Calculated properties

HSE gives SrInGe (space group C2/m) (remark: doubtful: it includes the strain energy of another functional's geometry) a formation energy of -0.50 eV/atom.